Calculated properties

| Formula | Symmetry | Case | Theory | Remark | Work function [eV] |
|---|---|---|---|---|---|
| VIrCuGa | F-43m | (110) surface, 14.7 Å film | DFT-PBEsol | - | 4.8 |
| monoclinic HfSeTe | Pm | atomically thin sheet, 2 layers | DFT (LDA) | doubtful | 5.2 |
| tetragonal Pd5Cu2Sb(1 0 0) surface | I4/mmm | 4.0 Å film | r2SCAN+SOC | - | 4.7 |
| MgYPd | - | (001) slab, about 13 Å thick (on the ordered crystal's own axes), with La for the outermost Y | DFT (r2SCAN) | - | 2.7 |
| TaW3 | - | (010) slab, about 9 Å thick ({110} on the underlying cubic axes), with Mo for the outermost Ta | hybrid DFT (HSE06) | - | 4.8 |
| Pt4Pd3Sb | I4/mmm | (100) surface, 7.9 Å film | DFT (r2SCAN) | - | 5.1 |
| tetragonal Cu3In(1 0 0) surface | I4/mmm | 9.5 Å film | r2SCAN+SOC | - | 4.4 |
| La3In2 | - | (010) slab, about 7 Å thick | hybrid DFT (HSE06) | doubtful: this k-mesh is coarse for a metal | 4.0 |
| tetragonal MgCoGe(1 0 0) surface | P4/nmm | 9.6 Å film | hybrid DFT (HSE06) | - | 4.2 |
| orthorhombic YNiGe2(1 0 0) surface | Cmcm | 4.0 Å film | DFT-PBEsol | - | 4.1 |
| orthorhombic MgTi4N5(0 0 1) surface | Immm | 7.5 Å film | DFT (r2SCAN) | - | 3.1 |
| tetragonal TaMo(1 1 0) surface | I4/mmm | 11.2 Å film | r2SCAN+SOC | - | 4.0 |
| hexagonal Y3Rh2PdIn3(10-10) surface | P-62m | 19.4 Å film | rev-vdW-DF2 | - | 3.6 |
| hexagonal ZnIn2S4 | P63mc | atomically thin sheet, 1 layer | rev-vdW-DF2 | doubtful | 6.7 |
| MgPd5Zn2 | I4/mmm | (100) surface, 4.1 Å film | DFT (r2SCAN) | - | 4.5 |
| tetragonal Rh3BSn(1 0 0) surface | P4/mbm | 11.4 Å film | DFT (r2SCAN) | - | 4.3 |